Q: What does LAK on r2SCAN geometries give for an In atom (bonded to 6 O; 3.76 Å from the defect) at interstitial H (charge +1; as a hydroxyl; nearest metals Ga at 2.4 Å, Ga at 2.5 Å, Zn at 2.7 Å, Ga at 3.0 Å and Ga at 3.1 Å) in non-crystalline InGaZnO4 (remark: such values missed their lab check, which had only other elements; a learned potential made the glass)?
A: The ¹¹⁵In NMR quadrupolar coupling parameter C_Q is 279 MHz.